Computed values

Q: What does r2SCAN+rVV10 give for ZnEt2 adsorbed on bare Pt(111) (coverage 0.94 per nm², reacted: split into ZnC2H5 (on Pt) and C2H5 (on Pt), 1 Zn-C bond opened)?
A: The shortest adsorbate–surface Zn–Pt distance is 2.55 Å and the shortest adsorbate–surface C–Pt distance is 2.07 Å.